First-principles data

rhombohedral Y$_{2}$Mo$_{3}$O$_{12}$ in R$\bar{3}$c, window: 120 400 by DFT-r2SCAN (remark: with a line 66% as strong at 318 cm⁻¹) → strongest Raman line between 120 and 400 cm⁻¹ 354 cm⁻¹
Sb2OSeS in C2/m by HSE06+D3, of the electrons alone, at long wavelengths → birefringence 0.517, refractive index 3.145
orthorhombic CsInSb$_{4}$ in Pnma, temperature: 300, bands: hse06, carriers: electrons, doping: 19 by strained cells' levels (r2SCAN, without spin-orbit coupling) → electrons' deformation potential 3.5 eV
cubic Ba$_{2}$CeGeO$_{6}$ in Fm$\bar{3}$m by DFT-PBEsol → net moment 0.00 μB/atom
tetragonal HfO$_{2}$ in P4$_{2}$/mnm, temperature: 300, mass of: Hf, mass: 48.0 by Boltzmann equation in PET-MAD, on a structure that the potential relaxed and DFT didn't, with Hf's mass set to 48 → share of the lattice thermal conductivity that is tunnelling between modes at 300 K by the Boltzmann equation in a learned potential, with one element's mass changed 1.15 %, share of the heat-carrying phonons' scattering that is by four-phonon collisions at 300 K by the Boltzmann equation in a learned potential, with one element's mass changed 4.2 %, free path beyond which half of the heat is carried at 300 K by the Boltzmann equation in a learned potential, with one element's mass changed 36.2 nm, lattice thermal conductivity along a at 300 K by the Boltzmann equation in a learned potential, with one element's mass changed 25.10 W/(m K), lattice thermal conductivity along b at 300 K by the Boltzmann equation in a learned potential, with one element's mass changed 25.10 W/(m K), lattice thermal conductivity along c at 300 K by the Boltzmann equation in a learned potential, with one element's mass changed 35.44 W/(m K)
cubic Sc$_{3}$SiO in Pm$\bar{3}$m by DFT-PBEsol → volume 15.5 Å³/atom
cubic LiMg$_{6}$AlO$_{8}$ (100) surface in Fm$\bar{3}$m by r2SCAN+rVV10 → surface energy 1.25 J/m2
hexagonal Ho$_{3}$Zr$_{2}$Al$_{4}$ in P6$_{3}$/mcm by DFT-r2SCAN → bulk modulus 76 GPa